{"compound": "orthorhombic Y3AlSe6 (yttrium aluminum selenide)", "space_group": "#36", "method": "r²SCAN+rVV10", "distance to the next valence band [eV]": 0.05}
{"compound": "tetragonal YAuSe2 (yttrium gold selenide)", "space_group": "#113", "method": "r2SCAN", "distance to the next valence band [eV]": 0.00}
{"compound": "triclinic Sc2Se3 (scandium sesquiselenide)", "space_group": "#2", "method": "r2SCAN", "distance to the next valence band [eV]": 0.00}
{"compound": "tetragonal Ag4I2BrCl", "space_group": "#121", "method": "r²SCAN+rVV10", "distance to the next valence band [eV]": 0.13}